With EAM (force field), we obtain for the (101) surface plane of TiAu4 [I4/m] (6.7 Å thick) an E_surf of 1.17 J/m^2.

With PBEsol, we obtain for a neutral platinum vacancy (VPt) (next to 12 Pt) in Pt3Cu [C2/m] (supercell of 36 atoms, under platinum-rich conditions) an E_f of 1.01 eV.

Calculations on BaAlGa3O7 [P63] with MACE-MPA-0 (machine-learned potential) yield a bulk modulus B of 131 GPa.

Calculations on Li2PbGeS3Se [Cm] with SevenNet-0 (machine-learned potential) yield a heat of formation of -0.79 eV per atom.

Calculations on LaYPd2In4 [Amm2] with PBEsol yield an atomic volume of 22.2 Å^3/atom.

With PBEsol, we obtain for a neutral hydrogen vacancy (VH) in Ti3SnH [Pm-3m] (35-atom supercell, referenced to the pure elements) an E_f of 1.09 eV.

With optB88-vdW, we obtain for an arsenic-on-copper substitution (AsCu) in Cu2Al3 [P-3m1] (sublattice concentration 1/12) a density of states within about 0.4 eV of the Fermi energy of 0.288 states/eV per atom.

Calculations on Sn2SbAsSTe4 [C2/m] with rev-vdW-DF2 yield a mean nearest-neighbour (NN) distance of antimony for a coordination number of 6 of 3.084 Å and a mean nearest-neighbour (NN) distance of arsenic for a coordination number of 6 of 2.983 Å.

With r²SCAN+SOC, we obtain for a neutral titanium vacancy (VTi) in Ti2NbAl9 [I4/mmm] (48 atoms per supercell) a density of states within about 0.4 eV of the Fermi energy of 0.330 states/eV per atom.

With r2SCAN, we obtain for a neutral platinum vacancy (VPt) in Mg4IrPtSi2 [P-6m2] (32 atoms per supercell) a density of states within about 0.4 eV of the Fermi energy of 0.209 states/eV per atom.

With HSE06, we obtain for TaPt14Cu [P4/mmm] a C33 of 353.7 GPa, a C44 of 67.70 GPa and a Voigt-Reuss-Hill Poisson ratio ν_VRH of 0.374.

Calculations on the (100) surface plane of CaAl2Se4 [I422] (3.7 Å thick) with PBEsol yield a theoretical E_gap of 2.86 eV.

With HSE06, we obtain for the (11-20) surface plane of Al2C [P-3m1] (4.6 Å thick) (remark: doubtful: it includes the strain energy of another functional's geometry) an E_surf of 2.16 J/m^2.

With r²SCAN+rVV10, we obtain for Mo2NiAl9 [P1] a density of states within about 0.4 eV of the Fermi energy of 0.437 states/eV per atom.

With HISS, we obtain for an atomically thin sheet of W2S3Te [C2/m] (4-layer) an electron band mass of 0.49 m0.

With MACE-MPA-0 (machine-learned potential), we obtain for a neutral Pt-on-Cu antisite in NbPt5Cu2 [C2/m] (32-atom cell, from the pure elements) an E_f of 0.39 eV.

With PBEsol+U, we obtain for a neutral O vacancy (next to 4 Li and 2 Np) in Li4NpO5 [I4/m] (30-atom cell) a total magnetic moment per cell of 5 μ_B and a largest on-site spin moment of 1.643 μ_B.

Calculations on Hf4AuGeN2 [P-6m2] with PBEsol (remark: without LO-TO splitting) yield a highest-frequency Γ mode without LO–TO splitting of 531 cm^-1.

With PBEsol, we obtain for neutral hydrogen at an interstitial site (H_i) in CdHg5STe5 [Cm] (36-atom supercell, referenced to the pure elements) (remark: doubtful) an E_f of 0.52 eV.

With r2SCAN, we obtain for the (101) surface plane of Hf2Nb2Zn [I4/mmm] (9.8 Å thick) a density of states within about 0.2 eV of the Fermi energy of 1.200 states/eV per atom.

Calculations on the (100) surface plane of SrRhNiGa2 [I-4m2] (6.2 Å thick) with vdW-DF3-opt2 yield a density of states within about 0.2 eV of the Fermi energy of 0.563 states/eV per atom.

Calculations on a tantalum-on-hafnium substitution (TaHf) (site 2 of 2) in Hf4ZnGeC2 [P-6m2] (sublattice concentration 1/16) with PET-MAD-S 1.6 (machine-learned potential) yield a ΔE_sub of 0.34 eV.

Calculations on the (001) surface plane of NbRhNi2 [Pmmn] (4.6 Å thick) with r²SCAN+rVV10 yield a work function of 4.49 eV.

With HSE06, we obtain for a neutral Sr vacancy in Sr2CaAu2 [P4/mbm] (40-atom cell) a density of states within about 0.4 eV of the Fermi energy of 0.496 states/eV per atom.

With PBEsol, we obtain for Ba2HfZrO6 [Fm-3m] a static ε_r of 52.2.

Calculations on La2Ir4AlSn3 [P-4m2] with r2SCAN yield an a-axis length of 4.404 Å and a c of 10.95 Å.

Calculations on a sodium-on-calcium substitution (NaCa) in Ca2CuO3 [Immm] (sublattice concentration 1/10) with r²SCAN+SOC yield a density of states within about 0.4 eV of the Fermi energy of 0.096 states/eV per atom.

Calculations on a (100) film of ZrPd2Al5 (about 10 Å thick (on the ordered crystal's own axes), with Ga for the outermost Al) with HSE06 yield a density of states within about 0.2 eV of the Fermi energy of 0.287 states/eV per atom.

Calculations on MgCd3S3Se [P1] with HSE06 yield an a-axis length of 4.169 Å, a b of 7.207 Å and a c of 7.232 Å.

Calculations on Ge substituting for Nb in KNbO3 [Amm2] (1 in 8) with MS0 yield a largest on-site spin moment of 0.136 μ_B.

Calculations on a phosphorus-on-sulfur substitution (PS) (site 1 of 3) in NbW3S3Se5 [P3m1] (sublattice concentration 1/9) with PET-OMat-S (machine-learned potential) (remark: doubtful: it includes the strain energy of another functional's geometry) yield a ΔE_sub of 1.32 eV.

Calculations on the (101) surface plane of Fe8Si [I4/mmm] (6.2 Å thick) with HISS (remark: doubtful: it includes the strain energy of another functional's geometry) yield an E_surf of 0.36 J/m^2.